Calculated properties

Calculations on the (010) surface of BaPd2Al5 (Immm) (7.3 Å film) with BEEF-vdW yield a work function of 3.7 eV.
Calculations on the (0001) facet of Mg2YAs2 (P-3m1) (13.7 Å slab) with r2SCAN+D3(BJ)+SOC yield a work function of 2.1 eV.
With r2SCAN meta-GGA, we obtain for a (110) surface slab of TaAuAg (with a thickness of about 8 Å) a work function of 4.4 eV.
With DFT (PBEsol), we obtain for the (110) facet of ordered Hf0.5Ti0.5Ge2 (C2/m) (5.9 Å slab) a work function of 4.2 eV.
With r2SCAN+rVV10, we obtain for a sheet of Ni2Al2Se5 (P-3m1) (1 layer) (remark: not the ground state; doubtful) a work function of 3.9 eV.
Calculations on the (11-20) facet of La4AuAg2Ga (R-3m) (7.9 Å slab) with sX-LDA yield a work function of 3.3 eV.
Calculations on a (100) surface slab of BaSr8Ca4 (slab thickness of about 7 Å, surface indexed in the ordered cell) with HSE06 hybrid DFT yield a work function of 2.6 eV.
Calculations on the (110) surface of TaPtZn2 (P4mm) (6.0 Å film) with r2SCAN+rVV10+SOC yield a work function of 4.6 eV.
With optPBE-vdW, we obtain for the (100) surface of Nb8Mn (I4/mmm) (14.5 Å film) a work function of 4.0 eV.
With r2SCAN meta-GGA, we obtain for a (010) surface slab of La6AgIn5 (~8 Å thick ({110} of the parent cubic lattice), outermost In replaced by Al) a work function of 3.4 eV.
With DFT (PBEsol), we obtain for the (001) facet of LaAuZn2 (Cmcm) (13.5 Å slab) a work function of 3.9 eV.
With r2SCAN meta-GGA, we obtain for the (100) surface of In2AlSb3 (Pmmn) (7.5 Å film) (remark: doubtful) a work function of 4.2 eV.